one Al adatom on unsupported puckered single-layer SnS / HSE06 (remark: not checked against measurements) / binding energy of the free neutral atom to the sheet (positive if bound): 1.59 eV
Pt adatom on freestanding monolayer 1T-HfSe2 / r²SCAN+rVV10 (remark: not checked against measurements) / binding energy of the free neutral atom to the sheet (positive if bound): 4.72 eV
Pd interstitial inside the layer of free-standing monolayer 2H-MoSe2 / rev-vdW-DF2 (remark: the same atoms are lower as another defect; not checked against measurements) / binding energy of the free neutral atom to the sheet (positive if bound): -0.67 eV
Mn adsorbed on free-standing single-layer 2H-WS2 / HSE06 (remark: not checked against measurements) / binding energy of the free neutral atom to the sheet (positive if bound): 0.09 eV
In adatom on freestanding monolayer 1T-ZrSe2 / rev-vdW-DF2 (remark: depends on the cell's size; not checked against measurements) / binding energy of the free neutral atom to the sheet (positive if bound): 2.50 eV
Re adsorbed on free-standing single-layer 2H-MoS2 / rev-vdW-DF2 (remark: the same atoms are lower as another defect; not checked against measurements) / binding energy of the free neutral atom to the sheet (positive if bound): 2.36 eV